Calculated properties

With LDA, we obtain for polar orthorhombic (Pca21) ZrO2 with Sc on 6.25% of the cation sites and Cl on 3.12% of the anion sites (stress-free, one quasi-random Zr30Sc2O62Cl2 cell, single domain, axis 1 the long one and 3 along the polarization as counted from fluorite) (remark: not checked against measurements) a d33 of -4.1 pm/V, a d31 of -1.0 pm/V, a d32 of -3.0 pm/V, a d15 of -2.5 pm/V, a d24 of 8.4 pm/V and a d33,f piezo coefficient of a clamped thin film (c-axis direction) of -5.51 pm/V.
Calculations on lanthanum- and silicon-doped Pca2_1 HfO2 with the two dopants on 12.5% and 6.25% of the cation sites respectively and 3.12% of the O sites vacant for charge compensation (stress-free, one quasi-random Hf26La4Si2O62 cell, single domain, axis 1 the long one and 3 along the polarization as counted from fluorite) with PBEsol (remark: not checked against measurements) yield a d33 of -1.5 pm/V, a d31 of 0.4 pm/V, a d32 of -0.9 pm/V, a d15 of 15.6 pm/V, a d24 of 42.8 pm/V and a d33,f piezo coefficient of a clamped thin film (c-axis direction) of -1.80 pm/V.
With PBEsol, we obtain for polar orthorhombic (Pca21) Hf0.75Zr0.25O2 with Gd on 12.5% of the cation sites and compensating vacancies on 3.12% of the O sites (stress-free, one quasi-random Hf21Zr7Gd4O62 cell, single domain, axis 1 the long one and 3 along the polarization as counted from fluorite) (remark: not checked against measurements) a d33 of -1.3 pm/V, a d31 of 2.4 pm/V, a d32 of -3.2 pm/V, a d15 of 4.4 pm/V, a d24 of 10.1 pm/V and a d33,f piezo coefficient of a clamped thin film (c-axis direction) of -1.75 pm/V.
Calculations on yttrium- and cerium-doped Pca2_1 HfO2 with the two dopants on 6.25% and 3.12% of the cation sites respectively and 1.56% of the O sites vacant for charge compensation (stress-free, one quasi-random Hf29Y2CeO63 cell, single domain, axis 1 the long one and 3 along the polarization as counted from fluorite) with r2SCAN (remark: not checked against measurements) yield a d33 of -1.6 pm/V, a d31 of -3.0 pm/V, a d32 of -2.0 pm/V, a d15 of -2.8 pm/V, a d24 of 6.8 pm/V and a d33,f piezo coefficient of a clamped thin film (c-axis direction) of -3.13 pm/V.
With HSE06, we obtain for 12.5% Ce-substituted polar orthorhombic ZrO2 (Pca21) with layer-by-layer dopant filling of adjacent cation planes normal to a (stress-free, Zr28Ce4O64 cell, single domain, axis 1 the long one and 3 along the polarization as counted from fluorite) (remark: not checked against measurements) a d33 of -2.5 pm/V, a d31 of -4.1 pm/V, a d32 of -2.9 pm/V, a d15 of -3.8 pm/V, a d24 of 7.6 pm/V and a d33,f piezo coefficient of a clamped thin film (c-axis direction) of -4.53 pm/V.
Calculations on Sr-doped polar orthorhombic (Pca2_1) HfO2 with Sr on 3.12% of cation sites, compensating vacancies on 1.56% and uncompensated vacancies on 1.56% of the O sites (stress-free, one quasi-random Hf31SrO62 cell, single domain, axis 1 the long one and 3 along the polarization as counted from fluorite) with r2SCAN (remark: not checked against measurements) yield a d33 of -1.9 pm/V, a d31 of -3.0 pm/V, a d32 of -2.1 pm/V, a d15 of -3.1 pm/V, a d24 of 6.3 pm/V and a d33,f piezo coefficient of a clamped thin film (c-axis direction) of -3.45 pm/V.
With HSE06, we obtain for polar orthorhombic (Pca21) ZrO2 with Sr on 6.25% of the cation sites and Ta on 12.5% of the cation sites (stress-free, one quasi-random Zr26Ta4Sr2O64 cell, single domain, axis 1 the long one and 3 along the polarization as counted from fluorite) (remark: not checked against measurements) a d33 of -1.1 pm/V, a d31 of -11.4 pm/V, a d32 of -2.9 pm/V, a d15 of -6.4 pm/V, a d24 of 10.1 pm/V and a d33,f piezo coefficient of a clamped thin film (c-axis direction) of -4.16 pm/V.
Calculations on gadolinium- and germanium-doped Pca2_1 Hf0.5Zr0.5O2 with the two dopants on 6.25% and 3.12% of the cation sites respectively and 1.56% of the O sites vacant for charge compensation (stress-free, one quasi-random Zr15Hf14Gd2GeO63 cell, single domain, axis 1 the long one and 3 along the polarization as counted from fluorite) with LDA (remark: not checked against measurements; functionals disagree widely) yield a d33 of -2.6 pm/V and a d33,f piezo coefficient of a clamped thin film (c-axis direction) of -3.61 pm/V.
Calculations on cation-codoped polar orthorhombic HfO2 containing Mg (3.12% of cation sites) and Ta (6.25% of cation sites) (stress-free, one quasi-random Hf29Ta2MgO64 cell, single domain, axis 1 the long one and 3 along the polarization as counted from fluorite) with LDA (remark: not checked against measurements) yield a d33 of -2.5 pm/V, a d31 of -1.8 pm/V, a d32 of -1.8 pm/V, a d15 of -1.8 pm/V, a d24 of 7.5 pm/V and a d33,f piezo coefficient of a clamped thin film (c-axis direction) of -3.71 pm/V.
With HSE06, we obtain for cation-codoped polar orthorhombic HfO2 containing Sr (3.12% of cation sites) and W (3.12% of cation sites) (stress-free, one quasi-random Hf30SrWO64 cell, single domain, axis 1 the long one and 3 along the polarization as counted from fluorite) (remark: not checked against measurements) a d33 of -1.9 pm/V, a d31 of -7.7 pm/V, a d32 of -1.1 pm/V, a d15 of -5.2 pm/V, a d24 of 5.8 pm/V and a d33,f piezo coefficient of a clamped thin film (c-axis direction) of -3.93 pm/V.
Calculations on cation-codoped polar orthorhombic Hf0.5Zr0.5O2 containing Al (6.25% of cation sites) and P (6.25% of cation sites) (stress-free, one quasi-random Hf14Zr14Al2P2O64 cell, single domain, axis 1 the long one and 3 along the polarization as counted from fluorite) with PBEsol (remark: not checked against measurements; uncertain, as one strain is very soft; functionals disagree widely) yield a d33 of 0.5 pm/V.
With r2SCAN, we obtain for Hf0.75Zr0.25O2 (polar orthorhombic Pca2₁) doped with Ga on 12.5% of the cation sublattice and charge-balanced by vacancies on 3.12% of O sites (stress-free, one quasi-random Hf21Zr7Ga4O62 cell, single domain, axis 1 the long one and 3 along the polarization as counted from fluorite) (remark: not checked against measurements; the polar phase is strongly distorted) a d33 of -1.9 pm/V, a d31 of -4.4 pm/V, a d32 of -1.8 pm/V, a d15 of -3.7 pm/V, a d24 of 7.8 pm/V and a d33,f piezo coefficient of a clamped thin film (c-axis direction) of -3.52 pm/V.
With r2SCAN, we obtain for polar orthorhombic (Pca21) ZrO2 with N on 3.12% of the anion sites and Cl on 3.12% of the anion sites (stress-free, Zr32O60N2Cl2 cell, single domain, axis 1 the long one and 3 along the polarization as counted from fluorite) (remark: not checked against measurements) a d33 of -1.7 pm/V, a d31 of -4.5 pm/V, a d32 of -3.5 pm/V, a d15 of -4.7 pm/V, a d24 of 7.9 pm/V and a d33,f piezo coefficient of a clamped thin film (c-axis direction) of -3.99 pm/V.
Calculations on wurtzite AlN co-doped with Sr (12.5% of cation sites) and Hf (12.5% of cation sites) (stress-free, one quasi-random Al36Sr6Hf6N48 cell, single domain) with PBEsol (remark: the same calculation in r2SCAN+rVV10 missed its lab check) yield a d33 of 9.7 pm/V, a d31 of -4.2 pm/V, a d15 of -4.7 pm/V and a d33,f piezo coefficient of a clamped thin film (c-axis direction) of 5.98 pm/V.
Calculations on polar orthorhombic HfO2 (space group Pca2_1) with compensating V_O on 3.12% of O sites and La on 12.5% of cation sites, the dopants filling adjacent cation planes normal to the b axis in turn (stress-free, Hf28La4O62 cell, single domain, axis 1 the long one and 3 along the polarization as counted from fluorite) with PBEsol (remark: not checked against measurements) yield a d33 of -2.9 pm/V, a d31 of -1.5 pm/V, a d32 of -2.8 pm/V, a d15 of -2.0 pm/V, a d24 of 6.0 pm/V and a d33,f piezo coefficient of a clamped thin film (c-axis direction) of -4.29 pm/V.
Calculations on Mg-substituted wurtzite ZnS (50% cation-site substitution) (stress-free, one quasi-random Zn24Mg24S48 cell, single domain) with HSE06 (remark: not checked against measurements) yield a d33 of 5.9 pm/V, a d31 of -2.9 pm/V, a d15 of -6.6 pm/V and a d33,f piezo coefficient of a clamped thin film (c-axis direction) of 3.60 pm/V.
With r2SCAN, we obtain for cation-codoped polar orthorhombic ZrO2 containing Ca (6.25% of cation sites) and Ta (12.5% of cation sites) (stress-free, one quasi-random Zr26Ta4Ca2O64 cell, single domain, axis 1 the long one and 3 along the polarization as counted from fluorite) (remark: not checked against measurements) a d33 of -1.6 pm/V, a d31 of -5.3 pm/V, a d32 of -2.8 pm/V, a d15 of -2.9 pm/V, a d24 of 13.6 pm/V and a d33,f piezo coefficient of a clamped thin film (c-axis direction) of -3.86 pm/V.
Calculations on Ce-doped wurtzite ZnO with Ce on 2.08% of cation sites and charge-compensating vacancies on 2.08% of cation sites (stress-free, one quasi-random Zn46CeO48 cell, single domain) with PBEsol (remark: the same calculation in r2SCAN+rVV10 missed its lab check) yield a d33 of 11.5 pm/V, a d31 of -5.6 pm/V, a d15 of -12.1 pm/V and a d33,f piezo coefficient of a clamped thin film (c-axis direction) of 6.20 pm/V.